Simulation summary

r2SCAN+rVV10 on r2SCAN geometries gives the recoil ejection of OH from the surface of 4H-SiC(0001), with one OH on each top Si atom (surface-normal impulse toward the vacuum on all of OH, linked to the slab by 1 O–Si bond, its O located 0.41 Å below the uppermost atom, 0.98 nm² cell at 0 K) (remark: not checked against measurements) a frozen-geometry removal energy E_rem of neutral OH of 5.91 eV.
B3LYP-D4/C-PCM gives H3O⁺-assisted hydrolytic Si–C bond rupture in aqueous medium (Si(OH)3-CH2SiH3 cluster for SiC or SiCO) (extra explicit H2O: 2, etchant: 1 mol/L, mechanism: dissociative) (remark: this method missed its lab check; probably too high, as the hydronium must stay beside the bond) a ΔG(lower → upper point) at T = 25 °C using the barrier-determining pair from ωB97M-V of 148.1 kJ/mol.
r²SCAN gives an O vacancy with added 2 F near the interface of HfO2 on Si(001) (0.3 Å into the amorphous HfO2 from interface 1, the upper (001) face of Si against HfO2) (remark: one site in one model; the defect moves or rebonds away from this site; a nearby site is lower; not checked against measurements) a binding energy of 2 F relative to free atoms (positive = bound), in charge state 0 before and after of 10.48 eV, a binding energy (positive if bound) relative to 2 free F atoms (Fermi level at the VBM of Si) of 10.48 eV, a binding energy (positive if bound) relative to 2 free F atoms (Fermi level at mid-gap of Si) of 10.48 eV and a binding energy (positive if bound) relative to 2 free F atoms (Fermi level at the CBM of Si) of 10.48 eV.
RPBE//r2SCAN+rVV10 predicts that the reaction AsH* → As* + H* (decomposition of an adsorbed fragment; the group's H moves to a surface Si atom that is two bonds from its site) bridging the two atoms of one dimer (Si and Si) on Si(001)-(2×1) with no spectator adsorbates around the reaction site (in-plane supercell area 2.36 nm²) (remark: not checked against measurements; its electronic state is in doubt; the path was followed in a higher electronic state) has a reaction energy ΔE of -0.10 eV.
rev-vdW-DF2//r2SCAN+rVV10 predicts that the reaction Ru(tmm)(CO)3 → Ru(tmm)(CO)2* + CO (Ru(tmm)(CO)3 = tricarbonyl(trimethylenemethane)ruthenium) at a full inhibitor layer of acetic acid (bound by AcOH + OH* → C2H3O2* + H2O; 6.7 per nm²), less one molecule per cell, on a-HfO2 with a surface OH coverage of 6.7 per nm² (in-plane cell area 1.19 nm²) (remark: not checked against measurements; a surface atom is drawn up, over an unknown barrier; from a constrained structure, not a true saddle; one patch of a glass that a learned potential made) has an energy of the transition state with respect to the separated reactants of 4.25 eV, an activation energy Ea referenced to the adsorbed state of 4.73 eV and an ETS(inhibited) − ETS(uninhibited), each at its best site of 3.36 eV.
r2SCAN ΔSCF on r2SCAN+rVV10 geometries gives an F atom (bonded to N of the surface; accepting an H bond from O) of reacted F2 (split into HF (with H from the slab, with no bond to the surface) and F (on N)) on β-Si3N4(0001) termination carrying 6.0 OH + 6.0 NH per nm² (coverage 0.67 × 10¹⁴ cm⁻²) (remark: not checked against measurements; the surface is metastable, as it has a lower form; other products may be lower) an initial-state component of the F 1s binding-energy shift with respect to F bonded to one other F in the free F2 molecule of -1.33 eV.
r2SCAN+rVV10 gives the band of the antisymmetric Si-O stretch of O bonded to C and Si (mixed with the skeletal bend at Si bonded to C and three O; one mode per cell) at the reacting site after the step O-H* + Si(nPr)(OMe)3 → O-Si(nPr)(OMe)2* + MeOH on α-cristobalite SiO2(101) with 4.9 single silanols per nm² (1.6 nm² cell) (remark: the product may have lower forms) an avg. bond length (stretching bonds) of 1.641 Å, a longitudinal interatomic force constant (Cartesian IFC) of the bond of 23.6 eV/Å² and a relative contribution of the named vibration to the band of 31 %.
transition-state theory on r2SCAN+rVV10 gives the reaction Ru(EtCp)2 → C14H17Ru* + H* (by C-H scission; Ru(EtCp)2 = bis(ethylcyclopentadienyl)ruthenium) at a full inhibitor layer of butanoic acid (bound by nPrCOOH → C4H7O2* + ½ H2; 6.3 per nm²) on bare ruthenium(0001) (1.57 nm² periodic slab, gas held at 10 Pa) (remark: not checked against measurements; a structure isn't fully relaxed; from a constrained structure, not a true saddle; the final products' energy is unknown; the inhibitors move aside, over an unknown barrier; with estimated vibrations) a base-10 logarithm of the per-site net rate in s⁻¹ at 150 °C, assuming no competing reactions of -43.3, a base-10 logarithm of the per-site net rate in s⁻¹ at 250 °C, assuming no competing reactions of -35.4 and a base-10 logarithm of the per-site net rate in s⁻¹ at 350 °C, assuming no competing reactions of -29.9.
RPBE//rev-vdW-DF2 gives the reaction AlH(CH3)2* + ScCl3* → AlH(CH3)2Cl* + ScCl2* on Al/Sc-terminated Al3Sc(111) (remark: the saddle has no imaginary mode on a rigid slab) an activation barrier with respect to the separately adsorbed reactants of 1.11 eV.
HSE gives a Sb dopant on a Ga site in α-gallium oxide in #167 (defect charge of +2) an on-site force constant of Sb along the softest direction of 38.9 eV/Å², a Sb self-force constant in the principal direction of intermediate stiffness of 43.4 eV/Å² and an on-site IFC of Sb (stiffest axis) of 43.4 eV/Å².
RPBE on rescaled r2SCAN geometries gives a freestanding NW (wire axis ∥ [111], D = 0.47 nm) of Ag (silver) in #225 (7-atom repeat unit, axial transport at 300 K) (remark: not checked against measurements; very sensitive to the Fermi level; run without spin, though it may be magnetic) a ballistic conductance G with a rigid -0.2 eV shift of the Fermi level of 1.90 G₀, a ballistic conductance G with a rigid -0.1 eV shift of the Fermi level of 1.99 G₀, a ballistic conductance G with a rigid +0.1 eV shift of the Fermi level of 0.654 G₀ and a ballistic conductance G with a rigid +0.2 eV shift of the Fermi level of 0.244 G₀.
PBE0-D3(BJ)//ωB97X-D3(BJ) predicts that the gas-phase dissociative ionization e⁻ + TeCl(SMe) → TeCl⁺ + SMe + 2 e⁻ (remark: not checked against measurements) has a reaction threshold energy from thermochemistry at 0 K of 11.08 eV.
ωB97M-V/SMD//B3LYP-D4 gives the first intermediate species in the mechanism by which HF2⁻ splits the Sc–N linkage of Sc(OH)2(H2O)–NHSc(OH)2(H2O) (a molecular cluster model of ScN) in water (3 further explicit waters, etchant at 1 mol/L, a path on which the metal first binds the new group; at this point: with the bond whole and a new group other than water on the metal) a Wiberg index of the scissile Sc–N bond to the leaving group of 0.35, an IAO partial charge of the central Sc of 1.36 e, an IAO partial charge of the leaving nitrogen atom of -1.03 e and a Wiberg bond index (WBI) for the new Sc-F bond of 0.59.
ωB97M-V with measured sublimation enthalpies and rev-vdW-DF2's formation energy of the solid gives the reaction 13 Al(CH3CH(CH2)CH3)3(g) + 3 TiCl4(g) → Ti3Al(s) + 12 Al(CH3CH(CH2)CH3)2Cl(g) + 15/2 CH3CH(CH3)CH3(g) + 15/2 CH3C(CH2)CH3(g) (remark: this method missed its lab check) a ΔH_rxn(298 K) of -4.10 eV.
r2SCAN with a full core hole predicts that an O atom (neighbours Ga at 1.83 Å (which has 4 O), Zn at 1.89 Å (4 O), Ga at 2.00 Å (4 O), In at 2.65 Å (6 O); 2.06 Å from the defect) at an O vacancy (charge +2; the missing O was bonded to 2 Ga and 1 Zn; nearest metals Ga at 1.9 Å, Zn at 1.9 Å, Ga at 2.0 Å, Zn at 3.2 Å and Zn at 3.3 Å) in InGaZnO4 quenched into the amorphous state at 3 K ps⁻¹ (broadening width 1 eV, energies corrected to reproduce the experimental peak in ZnO) (remark: not checked against measurements; a learned potential made the glass) has an O K-edge absorption intensity at the top of peak 1 of 2 (as a cross section) of 1.22 Mb and an O K-edge absorption cross section at the 2nd of 2 peaks of 0.38 Mb.
DD-r2SCAN predicts that Ir on Ge's site in diamond-cubic Ge in Fd-3m (net spin 0 μB at charge +1 and 1 μB at charge 0) (remark: such values missed their lab check) has a vertical emission energy for recombination of a conduction band electron with the defect in charge state +1 of 0.40 eV, an E_opt (vertical), electron photoionization to the conduction band from charge 0 of 0.50 eV, a vertical transition energy for radiative hole capture, initial charge state 0 of 0.20 eV and a Franck-Condon photoionization energy for hole release from charge +1 of 0.31 eV.